We ran r²SCAN molecular dynamics on the recoil ejection of H2O from the surface of hydroxylated monoclinic HfO2(-111), with 2.3 terminal OH, 2.3 bridging OH and 2.3 H2O per nm² (kick along the outward normal to the group H2O as a whole, which has 1 O-Hf bond to the surface and whose O lies 0.25 Å below the highest atom, 1.31 nm² cell at 0 K, one trajectory after a recoil of 1.59 eV) (remark: may be off, as the trajectory didn't conserve energy well) and found that its magnetization integrated over the atomic spheres of the H₂O at 13.3 fs is 0.00 μ_B, its magnetization integrated over the atomic spheres of the H₂O at 29.8 fs is 0.00 μ_B, its magnetization integrated over the atomic spheres of the H₂O at 49.3 fs is 0.00 μ_B, its magnetization integrated over the atomic spheres of the H₂O at 71.8 fs is 0.00 μ_B and its magnetization integrated over the atomic spheres of the H₂O at 100.3 fs is 0.00 μ_B.